Within r2SCAN meta-GGA, Cu3Nb3O11Ti (R-3c) is found to have a mass per unit volume of 5.60 g/cm3 and an E_coh of 6.04 eV per atom.
Ca2O3Sr (I4/mmm) was studied in r2SCAN meta-GGA, where its mass per unit volume equals 3.98 g/cm3, its E_hull (compound itself excluded from the hull) equals 40 meV per atom and its E_coh equals 5.51 eV per atom.